Computed values

Within r2SCAN on r2SCAN+rVV10 geometries, reacted HNO3 (split into NO2 (on Cu) and OH (on Cu)) on bare Cu(111) surface (coverage 1.14 per nm²) (remark: other products may be lower) is found to have a work function of the adsorbate-covered surface of 4.94 eV.
Within r2SCAN on r2SCAN+rVV10 geometries, reacted InCl3 (split into In (on Co) and 3 × Cl (on Co)) on bare Co(0001) surface (coverage 1.19 per nm²) (remark: other products may be lower) is found to have a work function of the adsorbate-covered surface of 4.69 eV.